Calculated properties

Ir (space group Fm-3m), cleavage through a sheet of Mg on Ir sites in the (111) plane, 3.91 Mg per nm² or 1 per 4 primitive cells of the plane, neutral cell, cut between atomic planes 2.22 Å apart / r²SCAN+rVV10 on r²SCAN geometries (remark: not checked against measurements) / change in the rigid work of separation per Mg atom (from the pure crystal's): -0.13 eV / peak traction (in rigid separation, estimated at r2SCAN's peak opening): 42.8 GPa / relative change in the peak traction (from the pure crystal's, estimated at r2SCAN's peak opening): -5.1 %